Simulation summary

| compound | system | method | remark | result |
|---|---|---|---|---|
| polar orthorhombic (Pca21) HfO₂ with Te on 12.5% of the cation sites | zero pressure, one Hf₂₈Te₄O₆₄ SQS | r2SCAN+rVV10 | not checked against measurements | average high-frequency dielectric constant ε_∞ 5.00 |
| gaseous BBr3(SMe2)⁻ | doublet, in loosely held pieces, anion of: tribromo(dimethyl sulfide)boron | ωB97X-D3(BJ) | - | minimum internuclear distance r_min(B–Br) 2.017 angstrom; B–S distance 1.872 angstrom |
| OH-terminated amorphous SiO₂ (4.1 OH nm⁻²) | tetrakis(dimethylamido)titanium adsorbed on a full inhibitor layer of bis(dimethylamino)dimethylsilane (bound by SiMe2(NMe2)2 + H* → SiC4H12N* + C2H7N; 2.1 per nm²), in-plane cell area 1.45 nm² | transition-state theory on r2SCAN+rVV10 | not checked against measurements; one patch of a glass that a learned potential made; the slab has a lower form; with estimated vibrations | log10(k_des/s⁻¹) for molecular desorption at 150 °C 11.7 |
| OH-terminated amorphous HfO₂ (6.7 OH nm⁻²) | reaction [C6H13S]* + HfCp(NMe2)3 → NMe2* + [C6H13S]Hf(C5H5)(NMe2)2 (HfCp(NMe2)3 = (cyclopentadienyl)tris(dimethylamido)hafnium) at a full inhibitor layer of hexanethiol (bound by HexSH + OH* → C6H13S* + H2O; 4.2 per nm²), 10 Pa gas pressure, 1.19 nm² cell | transition-state theory on r2SCAN+rVV10 | not checked against measurements; a higher saddle may lie on the way; from a constrained structure, not a true saddle; in the adsorbed product the ligand only bridges to the surface; one patch of a glass that a learned potential made; other bonds change too; the separated products may be too high; with estimated vibrations | log10 of the site-normalized net reaction rate in s⁻¹ at 150 °C, with competing channels neglected -33.5; log10 of the site-normalized net reaction rate in s⁻¹ at 250 °C, with competing channels neglected -28.5; log10 of the site-normalized net reaction rate in s⁻¹ at 350 °C, with competing channels neglected -25.1 |
| beta-Si₃N₄ | P dopant on a Si site neighboring interstitial H, charge -1, spin 1/2, about C1 symmetry, nucleus: N with 3 Si at 1.72 to 1.74 Å, 3.0 Å from the atom with the most spin | HSE06 | this charge is never the stable one | isotropic hyperfine parameter A_iso of ¹⁴N 4.64 MHz; ¹⁴N anisotropic hyperfine constant b (A∥ = a + 2b) 1.91 MHz; C_Q(¹⁴N) -2.44 MHz; asymmetry parameter of the electric-field-gradient (EFG) tensor 0.16; N↑ − N↓ in the atom's Voronoi cell 0.044 electrons; s contribution to the site's PAW-sphere spin magnetisation 0.002 electrons |
| Mo(PF₃)₂(ads) on β-Mo₂N(001) (Mo/N-term.) | - | rev-vdW-DF2 | this method missed its lab check; some starts fell apart, so it may be short-lived | formation energy w.r.t. Mo(s) + HF(g) + PH₃(g) + H₂(g) -4.40 eV |
| Ge(100)-(2×1), with one Cl on each dimer atom | surface Ge atom (bonded to Cl and 3 Ge; 2.0 Å below the surface's top heavy atom; one of 8 alike) | HSE06 ΔSCF on r2SCAN+rVV10 geometries | a 3p hole stands in for the 3d one | Ge 3d5/2 core-electron binding energy (CEBE) relative to vacuum after calibration to a single measured line 35.89 eV; ΔBE(Ge 3d5/2) vs. the substrate peak 0.53 eV |
| Pu2C3-type Y₂C₃ | structure optimized with r2SCAN | HSE06 + Boltzmann transport with a constant relaxation time | the same calculation in r2SCAN missed its lab check on Hall coefficients for a constant mean free path | ordinary low-field Hall coefficient R_H at 295 K (negative for electrons) 50.0 ×10⁻¹⁰ m³/C |